HSE06 run on orthorhombic VSnS₄ (Imma), neutral antisite tin on the vanadium sublattice (Sn_{V}), 36-atom supercell finished: total magnetization of the cell = 5.024 Bohr magnetons, maximum site-projected spin moment = 1.763 Bohr magnetons
rSCAN run on rhombohedral Ba₂LaTaO₆ (R-3), substitutional antimony on the tantalum site (Sb_{Ta}), sublattice concentration 1/4 (remark: doubtful: it includes the strain energy of another functional's geometry) finished: substitution energy = 4.92 eV
HISS run on rhombohedral Nb₃N₂(10-11) surface (R-3c), 8.7 Å thick finished: work function = 3.20 eV
PBEsol run on tetragonal LaTiGe(100) surface (P4/nmm), 6.2 Å thick finished: work function = 3.34 eV
PBEsol run on tetragonal TaIr₄Al₅ (P4/mmm) finished: average DOS within approximately ±0.2 eV of the Fermi level = 0.244 states/eV per atom, G_Hill = 120.2 GPa, VRH Young's modulus = 305.7 GPa, C11 = 404.4 GPa, C12 = 127.2 GPa, C13 = 160.9 GPa
r2SCAN+rVV10 run on rhombohedral Sc₂Se₃ (R-3m), 2D form, 1 monolayer finished: ionization potential = 6.67 eV
PBEsol run on tetragonal SnTe₃(100) surface (P4/nmm), 4.4 Å thick (remark: doubtful) finished: average DOS within approximately ±0.2 eV of the Fermi level = 0.303 states/eV per atom
r²SCAN run on rhombohedral Cr₂ZnC(11-20) surface (R-3m), 7.0 Å thick finished: E_surf = 1.79 J m-2
PBEsol run on Mg13Mn (C2/m), (110) surface, 14.2 Å film (remark: not the ground state; doubtful) finished: spin polarization near EF = -17.01 %
r²SCAN run on orthorhombic Hg₃SeTe₂ (Imm2), substitutional gold on the mercury site (Au_{Hg}) (next to 2 Se and 2 Te), sublattice concentration 1/15 finished: substitution energy = 0.85 eV
HISS run on rhombohedral Hf₃NbN₄(11-20) surface (R-3m), 7.9 Å thick finished: average DOS within approximately ±0.2 eV of the Fermi level = 0.419 states/eV per atom
HSE06 run on NbW, (111) slab, ca. 7 Å thick, outermost niobium exchanged for molybdenum finished: calculated band gap Eg = 0.00 eV
HISS run on tetragonal SrCuMnGe₂(100) surface (I-4m2), 4.2 Å thick finished: work function = 3.18 eV
r²SCAN run on rhombohedral SrB₂NbO₆ (R-3), neutral boron vacancy defect (Vac_{B}), 30-atom supercell finished: mean radial shift ⟨Δr⟩ of the defect's first neighbours (negative if inward) = 0.364 Å, maximum change in position of a host atom = 0.391 Å
HSE06 run on orthorhombic ScZr₂In₃(100) surface (Cmmm), 13.2 Å thick finished: work function = 3.86 eV
PBEsol run on cubic RuZn₆ (Fm-3m) finished: B0 = 123 GPa
r2SCAN+SOC run on Cs2PbF6 (P-3m1), (11-20) surface, 12.8 Å film (remark: doubtful: it includes the strain energy of another functional's geometry) finished: E_surf = 0.27 J m-2
HISS run on orthorhombic ErSeI (Pmmn) (remark: not the ground state) finished: maximum site-projected spin moment = 2.999 Bohr magnetons
r²SCAN run on tetragonal Hf₃Si₂ (P4/mbm), substitutional molybdenum on the silicon site (Mo_{Si}), sublattice concentration 1/12 finished: average DOS within approximately ±0.4 eV of the Fermi level = 0.613 states/eV per atom
r²SCAN run on Y6In2O (Fm-3m) finished: average DOS within approximately ±0.4 eV of the Fermi level = 0.868 states/eV per atom
GAM run on hexagonal ordered Zr₀.₅Ti₀.₅As (P6₃mc) finished: average DOS within approximately ±0.2 eV of the Fermi level = 0.384 states/eV per atom
r2SCAN+D3(BJ) run on KLiRhF6 (P312), (11-20) surface, 10.5 Å film finished: maximum site-projected spin moment = 0.627 Bohr magnetons
HISS run on monoclinic HfZr₂TiS₈ (Pm), 2D form, number of layers: 2 finished: ionization potential = 7.27 eV
vdW-DF-C09 run on YAuAgIn, (110) slab, ca. 10 Å thick, outermost silver exchanged for cadmium finished: average DOS within approximately ±0.2 eV of the Fermi level = 0.541 states/eV per atom